* H-decorated Σ13(431)/[-111] STGB in bcc-Mo, interstitial segregant, 3.95 atoms/nm² of boundary: r²SCAN shortest H-Mo contact 2.02 angstrom, q_Bader(H solute) -0.45 e, change in grain boundary normal expansion with respect to the clean boundary 0.04 angstrom
* dimolybdenum carbide (Mo2C) in Pbcn, no. 60, H trapped at a vacancy of Mo, hydrogen with 3 Mo and 1 C in its coordination shell: r²SCAN nearest H–Mo separation 1.79 angstrom, nearest H–C separation 2.12 angstrom, d(H–V_Mo) with the vacancy at the nearest ideal Mo site 1.46 angstrom